Simulation summary

HSEsol run on silver nickelate, (001) film, ~7 Å thick, indexed on the ordered crystal's axes, outermost Ag replaced by Cu finished: magnetic moment = 0.25 μB/atom
DFT (LDA) run on PtPd5GeSi2 in Amm2, (010) facet, 16.7 Å thick film (remark: doubtful: it includes the strain energy of another functional's geometry) finished: E_surf = 1.95 J/m2
hybrid DFT (HSE06) run on Ni7As2Te in I4/mmm, (100) surface, 5.7 Å film finished: work function = 4.71 eV
hybrid DFT (HSE06) run on Mo-Rh-Pt compound Mo2RhPt in P4/mmm, neutral Mo-on-Pt antisite, 32 atoms/cell finished: electronic DOS in a window of about ±0.4 eV centered on the Fermi energy = 0.515 states/eV per atom
hybrid DFT (HSE06) run on Al2PAs in P3m1, neutral As monovacancy (site 4 of 4), 64 atoms/cell finished: calculated energy gap between occupied and unoccupied states = 0.000 eV
DFT (r2SCAN) run on Ba-Ag-Zn-Al compound Ba2AgZn4Al3 in P-4m2, Cd on the Ag site, substituted fraction x = 1/4 finished: substitution energy = -0.05 eV
hybrid DFT (HSE06) run on Ag-Al compound Ag4Al3 in Immm, (100) facet, 4.6 Å thick film finished: work function = 4.32 eV
hybrid DFT (HSE06) run on Ir-Co-Al compound Ir2CoAl in P3m1 finished: calculated energy gap = 0.00 eV
rev-vdW-DF2 run on barium palladium arsenide (BaPdAs), (11-20) film, thickness ≈ 9 Å finished: electronic DOS in a window of about ±0.2 eV centered on the Fermi energy = 0.745 states/eV per atom
r2SCAN+rVV10 run on wurtzite boron phosphide, As on the B site, substituted fraction x = 1/24 finished: calculated largest energy gap near the Fermi level = 0.488 eV, calculated energy gap between occupied and unoccupied states = 0.000 eV; vs experiment: undoped BP (F-43m): band gap = 2.0 eV (298 K)
AM05 run on In2Ga2S3Te in Pm, Pb substituting for In (6-fold site), 1 in 8 (remark: doubtful: it includes the strain energy of another functional's geometry) finished: substitution energy = 0.91 eV
r2SCAN+SOC run on Ag-Al compound Ag3Al in P-6m2 finished: electronic DOS in a window of about ±0.2 eV centered on the Fermi energy = 0.186 states/eV per atom
DFT (PBEsol) run on Ni-Ga-Al compound Ni6Ga8Al in R-3, (0001) facet, 9.7 Å thick film finished: work function = 4.39 eV
DFT (r2SCAN) run on Ge9Si in I-4 finished: lattice parameter a = 8.924 Å, unit-cell edge length c = 5.647 Å
mBEEF run on Ti-Cr-Ir compound Ti2CrIr in Fm-3m, (110) facet, 8.6 Å thick film finished: electronic DOS in a window of about ±0.2 eV centered on the Fermi energy = 0.749 states/eV per atom, spin polarisation near the Fermi level = -39.50 %, largest on-site spin moment = 3.715 μ_B
DFT (r2SCAN) run on Ru-Rh-Co-Al compound Ru2RhCoAl4 in R3m, (11-20) facet, 8.3 Å thick film (remark: doubtful: it includes the strain energy of another functional's geometry) finished: E_surf = 2.47 J/m2
DFT (PBEsol) run on NaAsS2 in C2/c, (001) surface, 13.7 Å film finished: E_vac − E_CBM = 4.17 eV
DFT (PBEsol) run on Ba-Sr-Zn compound Ba2Sr2Zn, (001) film, with a thickness of about 13 Å, orientation given in the ordered crystal's own axes finished: electronic DOS in a window of about ±0.2 eV centered on the Fermi energy = 1.159 states/eV per atom
MACE-MPA-0 (machine-learned potential) run on Hf-Nb-Sn compound HfNb2Sn in P2_1/m, (100) facet, 8.5 Å thick film finished: E_surf = 1.80 J/m2
N12-SX run on calcium aluminum gallium oxide (Ca4Al3GaO10) in Cm (remark: doubtful: it includes the strain energy of another functional's geometry) finished: mixing enthalpy with respect to Ima2 Ca2Ga2O5 and Ima2 Ca2Al2O5 = -4.910 meV atom⁻¹
DFT (r2SCAN) run on Mo-Ni compound MoNi7 in P-6m2 finished: electronic DOS in a window of about ±0.4 eV centered on the Fermi energy = 1.380 states/eV per atom
DFT (r2SCAN) run on Hf-Rh-Zn compound HfRh2Zn in P4/mmm, neutral Rh monovacancy, 32-atom supercell, referenced to the pure elements finished: ΔE_f = 2.91 eV
MACE-MPA-0 (machine-learned potential) run on Bi3SbSe6 in P2_1/m, (010) facet, 8.2 Å thick film finished: E_surf = 0.21 J/m2
hybrid DFT (HSE06) run on scandium indium zinc selenide (ScInZnSe3) in P2_1/m, (100) facet, 14.6 Å thick film finished: E_vac − E_CBM = 3.51 eV